At the rev-vdW-DF2 level, an ordered monolayer of the silanetriol C18H40O3Si (O-H* + R-Si(OH)3 → O-Si(OH)2R* + H2O, R = octadecyl) on hydroxylated rutile SnO2(110), with 4.7 terminal OH and 4.7 bridging OH per nm² (3.11 molecules per nm², 2 per cell) (remark: this kind of calculation missed its lab check; sensitive to the slab's thickness; such tilts were far too large; the silanes aren't cross-linked) shows a mean tilt of the tails from the surface normal of 57.5 degrees.
At the rev-vdW-DF2 level, an ordered monolayer of the aminosilane C14H16F17NSi (O-H* + R-SiMe2(NMe2) → O-SiMe2R* + HNMe2, R = 1H,1H,2H,2H-perfluorodecyl) on Si(111), with one OH on each top Si atom (Γ = 2.23 molecules nm⁻², 2/cell) (remark: this kind of calculation missed its lab check; such tilts were far too large) shows a mean tilt of the tails from the surface normal of 51 degrees.